DFT results

crystal & case & theory & remark & result \\
\hline
α-cristobalite SiO2(101) with 4.9 single silanols per nm² & reaction Ga-O-H* + Hf(NMe2)4 → Ga-O-Hf(NMe2)3* + HNMe2 (next cycle's ligand exchange; following O-H* + GaMe3 → O-GaMe2* + CH4 and then O-GaMe2* + H2O → O-GaMe(OH)* + CH4 and then O-GaMe(OH)* + H2O → O-Ga(OH)2* + CH4; the grafted Ga is bonded to one O and one OH of the surface), 1.63 nm² cell & rev-vdW-DF2//r2SCAN+rVV10 & not checked against measurements; other bonds change too & energy change on going from the separated reactants to the separated products -1.17 eV; E$_{rxn}$ with the gaseous product still adsorbed, relative to the separated reactants -2.73 eV; desorption energy of the gaseous product 1.57 eV \\
Ti(NH$_{2}$)(HI)I(a) → Ti(NH$_{2}$)I(a) + HI(a), TiN(100), N/Ti termination & - & r2SCAN+rVV10//rev-vdW-DF2 & this method puts whole depositions too far uphill & reaction energy E$_{rxn}$, non-interacting separate adsorbates 0.20 eV \\